1. Sc9Tl2B16 (P-6m2): r²SCAN volume per atom 12 Å^3/atom
2. RuVSi (No. 62), face: (1 1 2): r²SCAN, with faces that a learned potential relaxed and DFT didn't energy of formation of a 5 nm nanocrystal based on surface slabs optimised with an ML potential instead of DFT -0.286 eV/atom
3. PdZrSb (No. 62): r²SCAN bulk elastic modulus 139 GPa
4. Pd<sub>16</sub>Li<sub>21</sub>H<sub>21</sub> (No. 47): r²SCAN ΔE<sub>f</sub> -0.4 eV/atom